Within r2SCAN, La3NiIn5 (P-62m) is found to have a minimum nickel–indium bond distance d_min of 2.94 Å, a minimum lanthanum–nickel bond distance d_min of 2.97 Å and a smallest indium–indium separation d_min of 3.03 Å.
Within r2SCAN+rVV10, Na2InSbSe4 (P2/m) is found to have a ΔE_hull of 21 meV atom⁻¹, an energy of cohesion of 3.18 eV/atom, a density ρ of 5.06 g/cm^3 and a formation energy per atom including spin-orbit coupling of -0.857 eV/atom.
Within r2SCAN+rVV10, Ca2Ge2Bi (P4/mbm, tetragonal) is found to have a calculated band gap including spin-orbit coupling of 0.00 eV.
USn2Se4 (Pbam, orthorhombic) was studied in r2SCAN+rVV10, where its absolute local spin moment on U including SOC equals 1.88 μ_B and its net spin moment μS from a spin-orbit calculation equals 1.91 μB per formula unit.
Within r2SCAN+rVV10, Ni5Ga2Te4 (P-3m1, trigonal) is found to have a width of the hyperbolic frequency range of 0.00 eV and a mean interband ε″ (800–2500 nm) of 43.
YNiZn11 (C2/m, monoclinic) was studied in r2SCAN, where its free-carrier plasma frequency equals 5.04 eV, its root mean square (RMS) electron velocity on the Fermi surface equals 6.18 ×10⁵ m/s, its ρ·λ equals 13.0 ×10⁻¹⁶ Ω m², its smallest intraband plasma frequency equals 4.66 eV, its max. plasma freq. equals 5.58 eV and its ρ × λ (best axis) equals 11.6 ×10⁻¹⁶ Ω m².
Y6Ga2Al (Immm, orthorhombic) was studied in r2SCAN, where its abs. cross section per particle volume (small sphere in water, 400–700 nm) equals 21 μm²/μm³ and its abs. cross section per particle volume (small sphere in water, 700–1350 nm) equals 5.2 μm²/μm³.
Within r2SCAN+rVV10, C19H14N2 (P-1, triclinic) is found to have an electron band mass of 3.20 m₀.
Within r2SCAN, Pt2Ag3Au4 (C2/m, monoclinic) is found to have a DOS at the Fermi level of 0.27 per eV per atom.
NbRh4Zn3 (P4/mmm, tetragonal) was studied in r2SCAN, where its mean interband ε″ (800–2500 nm) equals 28.
LiPuH2Cl8 (P-1, triclinic) was studied in HSE06, where its calculated minimum vertical gap between the valence and conduction bands equals 2.37 eV.
Y3Cu4B4C3 (I4/mmm, tetragonal) was studied in r2SCAN, where its ⟨V_Bader⟩(Y) equals 13.4 Å3, its ⟨V_Bader⟩(Cu) equals 12.6 Å3, its ⟨V_Bader⟩(B) equals 7.6 Å3 and its ⟨V_Bader⟩(C) equals 16.0 Å3.
CaYMg14 (P-6m2, hexagonal) was studied in r2SCAN, where its DOS at the Fermi level equals 0.46 per eV per atom.
Within r2SCAN, CaLa3Zn2 (Pmc21, orthorhombic) is found to have an interband contribution to ε2 at 3 eV of 7.7 and an interband contribution to ε2 at 5 eV of 4.9.
Within r2SCAN, Zr4O (Cmce, orthorhombic) is found to have a calculated energy gap of 0.0 eV.
YSc2Rh9 (R-3m, rhombohedral) was studied in r2SCAN, where its mean Bader effective charge QB of Y equals 1.81 e, its mean Bader effective charge QB of Sc equals 1.66 e and its mean Bader effective charge QB of Rh equals -0.57 e.